When cadmium(II) fluoride (space group P4₂/mnm, tetragonal) is calculated with PBE+U (remark: doubtful), the direction-averaged hole mass m_h (harmonic mean) is 2.875 m₀.

When SrCuP (space group P63/mmc) is calculated with DFT-PBEsol, the lowest Γ-point phonon frequency excluding acoustic modes (imaginary reported as negative) is 97.73 1/cm.

We ran SevenNet-l3i5 (machine-learned potential) on Ag₃Cu₉Sn₄ (space group Pm, monoclinic) (+3% uniaxial strain along [001]) and found that its strain-induced change in total energy is 1.869 meV atom⁻¹ and its uniaxial normal stress (compression negative) is 1.252 GPa.

When In₂O₂Te (space group I4/mmm, tetragonal) (on the lattice of Bi2O2Te) is calculated with DFT-PBE, the calculated band-gap energy is 0.00 eV.

When Ti2PdZn (space group P4/mmm) (-3% biaxial strain in the (001) plane) is calculated with DFT-PBE, the electronic density of states near the Fermi level (within about 0.2 eV) is 1.087 states/eV per atom and the Fermi velocity averaged over the Fermi surface is 2.378 10⁵ m/s.

In experiments on Ga2O3 (β, C2/m), the electron mass is 0.28 m_e (single crystal, approximate). When gallia (space group P3₁21, trigonal) is calculated with GLLB-SC, the conduction-band effective mass is 0.37 m₀.

When Rb2FCl (space group Pma2) (-1.5% uniaxial strain along [100]) is calculated with DFT-PBE (remark: doubtful), the direction-averaged hole mass m_h (harmonic mean) is 8.726 m₀.

We ran DFT-PBE on HfSn2SiO8 (space group Cmmm) (+3% biaxial strain in the (001) plane) and found that its conduction-band effective mass is 0.26 m₀.

When KNaTa₂O₆ (space group P4/mmm, tetragonal) (-2.4% biaxial strain in the (110) plane) is calculated with PBE0@PBE, the calculated band-gap energy is 4.60 eV.

We ran PBEsol+D3(BJ) on GeSiBi₂Cl₂ (space group Pmm2, orthorhombic) (remark: doubtful) and found that its electronic density of states near the Fermi level (within about 0.2 eV) is 0.326 states/eV per atom.

When InGaAlP₃ (space group P3m1, trigonal) is calculated with PET-OMat-S (machine-learned potential), the B_0 is 71 GPa.

In the lab, unstrained SiC (3C, F-43m) shows a smallest direct gap of 6.0 eV (298 K). We ran rev-vdW-DF2 on carborundum (space group P6₃/mmc, hexagonal) (on the lattice of GeC) and found that its calculated smallest direct gap is 0.651 eV.

When Ba₄Cr₆MoO₁₆ (space group Fmm2, orthorhombic) is calculated with PBE+U, the largest local magnetic moment (spin contribution) is 2.840 μB.

When Mg2Zn3O5 (space group R3m) (-2% uniaxial strain along [0001]) is calculated with PBEsol+D3, the conduction-band effective mass is 0.22 m₀.

When AuZnH₂ (space group P4/mmm, tetragonal) is calculated with PET-OMAD-S (machine-learned potential) (remark: doubtful: it relaxed to a cell whose proportions differ from the given one's by over 8%), the atomic volume is 11.7 Å³/atom.

We ran DFT-PBEsol on PdNiGeSi (space group Pm, monoclinic) and found that its atomic volume is 13.9 Å³/atom.